Simulation summary

Crystal; Theory; Mass density [g/cm³]; Energy relative to the most stable decomposition products [meV per atom]; Cohesive energy (E_coh) [eV/atom]
half-Heusler BiRhHf; r²SCAN+rVV10; 12.69; -112; 5.76